{"compound": "Mg3TeO6", "space_group": "R-3, no. 148", "method": "r2SCAN", "m_e* [m₀]": 0.46}
{"compound": "(N2H6)2(N2H5)2(P6O18)", "space_group": "P-1, no. 2", "method": "r²SCAN+rVV10", "m_e* [m₀]": 0.73}
{"compound": "N2BrCl", "space_group": "C2/c, no. 15", "method": "r²SCAN+rVV10", "m_e* [m₀]": 9.70}
{"compound": "Ag3CuS2", "space_group": "I41/amd", "method": "r2SCAN", "m_e* [m₀]": 0.36}
{"compound": "Ba2SrSnSe4", "space_group": "P2/m, no. 10", "method": "r²SCAN+rVV10", "m_e* [m₀]": 0.47}
{"compound": "RbBiCrCl6", "space_group": "C2, no. 5", "method": "r²SCAN+U+rVV10", "m_e* [m₀]": 5.00}
{"compound": "SrCa2Po3", "space_group": "Immm, no. 71", "method": "r²SCAN+rVV10", "m_e* [m₀]": 0.36}
{"compound": "YBiSe3", "space_group": "R3m, no. 160", "method": "r²SCAN+rVV10", "m_e* [m₀]": 0.41}
{"compound": "LaCrTe3", "space_group": "Pnma, no. 62", "method": "r²SCAN+rVV10", "m_e* [m₀]": 1.80}
{"compound": "PbY2I2", "space_group": "P-3m1, no. 164", "method": "r²SCAN+rVV10", "m_e* [m₀]": 0.34}
{"compound": "LiC5H3O2N4·2H2O", "space_group": "P1, no. 1", "method": "r²SCAN+rVV10", "m_e* [m₀]": 2.50}
{"compound": "RbPu2SbS8", "space_group": "Cm, no. 8", "method": "r²SCAN+rVV10", "m_e* [m₀]": 10.00}
{"compound": "orthorhombic TlNO3", "method": "r2SCAN", "m_e* [m₀]": 3.40}
{"compound": "CaYCuTe3", "space_group": "P2_1/m, no. 11", "method": "r²SCAN+rVV10", "m_e* [m₀]": 0.40}
{"compound": "KTl2BrF2", "space_group": "P2_1/m, no. 11", "method": "r²SCAN+rVV10", "m_e* [m₀]": 0.83}
{"compound": "Cs2K2OCl2", "space_group": "I4/mmm, no. 139", "method": "r²SCAN+rVV10", "m_e* [m₀]": 0.46}